{"formula": "vanadium disilicide", "sg": "P6_222", "case": "interstitial F, most favorable position, F surrounded by 1 Si and 2 V atoms, with respect to F in gaseous F2", "xc": "r2SCAN+rVV10 on rescaled r2SCAN geometries", "remark": "not checked against measurements", "energy of solution ΔE_sol (ZPE not included) [eV]": 1.33, "zero-point-corrected dissolution energy (zero-point term from r²SCAN) [eV]": 1.38}